First-principles data

Task: estimate the harmonic transition-state theory on rev-vdW-DF2 result for the reaction Hf(cyclo[CCHCHCHCH])Cl3* → HfCl3* + cyclo[CCHCHCHCH]* on Hf/N-terminated HfN(100) (remark: this method missed its lab check on barriers).
Answer: log10 of the forward rate constant in s⁻¹ (200 °C) -11.3, log10 of the forward rate constant in s⁻¹ (300 °C) -7.0, log10 of the forward rate constant in s⁻¹ (400 °C) -4.0 and log10 of the backward rate constant in s⁻¹ (300 °C, per site at unit coverages) 5.3